Computed values

RuNi4Al5 [C2/m], (110) surface, 7.7 Å film by HSE12s -> E$_{vac}$ − E$_{F}$ 4.59 eV
Pt2AuTe3 [P-3m1], (0001) surface, 10.2 Å film by r2SCAN+SOC -> E$_{vac}$ − E$_{F}$ 4.89 eV
IrRh4, (110) film, about 8 Å thick ({210} on the underlying cubic axes), with Pt for the outermost Rh by HSE12s -> E$_{vac}$ − E$_{F}$ 5.20 eV
rhombohedral PdCu intermetallic [R$\bar{3}$m], (11$\bar{2}$0) slab, 9.4-Å-thick slab by r2SCAN+SOC -> E$_{vac}$ − E$_{F}$ 4.58 eV
monoclinic Rb$_{2}$TaF$_{2}$Br$_{4}$ [C2/m], (110) slab, 17.8-Å-thick slab by HSE03+SOC -> E$_{vac}$ − E$_{F}$ 3.81 eV
Zr$_{6}$VGa$_{2}$ intermetallic, (10$\bar{1}$0) thin film, approximately 13 Å thick, indexed in the ordered unit cell, with Al on the outermost Ga sites by DFT (LDA) -> E$_{vac}$ − E$_{F}$ 3.96 eV
ThCuPO [P4/nmm], (100) surface, 3.9 Å film by DFT-PBEsol -> E$_{vac}$ − E$_{F}$ 3.87 eV
monoclinic MgAg$_{8}$Sn$_{2}$ intermetallic [C2/m], (110) slab, 11.8-Å-thick slab by BEEF-vdW -> E$_{vac}$ − E$_{F}$ 4.38 eV
Mg5Ni [P4/mmm], (101) surface, 9.0 Å film by DFT (LDA) -> E$_{vac}$ − E$_{F}$ 3.51 eV
monoclinic osmium bismuth selenide (OsBiSe) [P2$_{1}$/c], (001) slab, 12.0-Å-thick slab by hybrid DFT (HSE06) (remark: doubtful) -> E$_{vac}$ − E$_{F}$ 4.61 eV
VRu intermetallic, (110) thin film, approximately 8 Å thick, with Mn on the outermost Ru sites by DFT (r2SCAN) (remark: doubtful) -> E$_{vac}$ − E$_{F}$ 4.47 eV
tetragonal hafnium titanium carbide (HfTi$_{4}$C$_{5}$) [I4/m], (100) slab, 10.3-Å-thick slab by hybrid DFT (HSE06) -> E$_{vac}$ − E$_{F}$ 4.21 eV
La2NiGa6 [Fm-3m], (111) surface, 20.4 Å film by DFT (r2SCAN) -> E$_{vac}$ − E$_{F}$ 3.96 eV
tetragonal MgSc$_{3}$Ir$_{2}$ intermetallic [P4/mmm], (110) slab, 4.4-Å-thick slab by HSEsol+SOC -> E$_{vac}$ − E$_{F}$ 3.59 eV
PdNi intermetallic, (11$\bar{2}$0) thin film, thickness t ≈ 8 Å by hybrid DFT (HSE06) -> E$_{vac}$ − E$_{F}$ 4.36 eV
hexagonal Pd$_{6}$Ge$_{2}$As [P$\bar{6}$2m], (10$\bar{1}$0) slab, 17.8-Å-thick slab by r2SCAN+rVV10 -> E$_{vac}$ − E$_{F}$ 4.77 eV